YMo2Al4 (I4/mmm): theory against experiment

### Lattice constant c
| source | value | notes |
|---|---|---|
| r2SCAN | 5.334 Å | calculated |
| expt. | 5.331 Å | YbMo2Al4 type |

### Lattice constant a
| source | value | notes |
|---|---|---|
| r2SCAN | 6.719 Å | calculated |
| expt. | 6.748 Å | YbMo2Al4 type |